Calculated properties

LDA gives Rb2YScSeS3 in Pm, No. 6 an enthalpy of mixing ΔH_mix from the P2/m end members Rb2YScSe4 and Rb2YScS4 of 1.288 meV per atom.